Calculations on a nanosheet of Ga2ZnS4 (R-3m, #166) (number of layers: 1) with HSEsol yield an ionization potential of 5.91 eV.

With HSE06@PBE, we obtain for ordered MgSn0.5Si0.5N2 (I-4, #82) a calculated band gap of 3.22 eV.

Calculations on a chromium atom occupying a manganese lattice site (CrMn) in MnPbO4 (Cmmm, #65) (in-plane biaxial strain of -1.2%, (001)-oriented ({001} in the tetragonal setting), 1 of 4 sites doped) with PBE yield a net spin moment of the cell of 10.94 μB and a largest spin moment on one atom of 2.489 μB.

With LDA, we obtain for the WNb (010) surface (Cmme, #67) (9.1-Å-thick slab) a density of states within about 0.2 eV of the Fermi level of 0.944 states/eV per atom.